Task: estimate the PW91 result for rhombohedral Sn2Au7Rb4 [R-3m] (+2.25% equibiaxial strain in (11-20)).
Answer: theoretical VBM–CBM gap 0.00 eV

Q: What does mBJ give for Sc2InAlN4 [I-4m2] (+1.6% biaxial strain in the (100) plane, other dimensions held)?
A: The theoretical VBM–CBM gap is 2.26 eV.

Task: estimate the PBEsol result for orthorhombic ordered Hf0.25Ti0.75O2 [Immm].
Answer: theoretical VBM–CBM gap 1.94 eV

Task: estimate the PBEsol result for orthorhombic In3GaSbBi3 [Pmm2] (uniaxially strained by -1% along [100]).
Answer: theoretical VBM–CBM gap 0.00 eV

Task: estimate the PBEsol result for kesterite CZTSe [I-4] (uniaxially strained by +1% along [110]).
Answer: theoretical VBM–CBM gap 0.00 eV
In experiments on unstrained Cu2ZnSnSe4 (I-4), the band gap is 1.0 eV (direct).

Q: What does SCAN give for Ba2FeNiO6 [P4/mmm]?
A: The theoretical VBM–CBM gap is 0.00 eV.

Q: What does LDA give for orthorhombic Al4CuZr [Cmme]?
A: The theoretical VBM–CBM gap is 0.00 eV.

Q: What does HSE06@PBE give for an atomically thin sheet of ordered In0.5Ga0.5Se?
A: The theoretical VBM–CBM gap is 2.44 eV.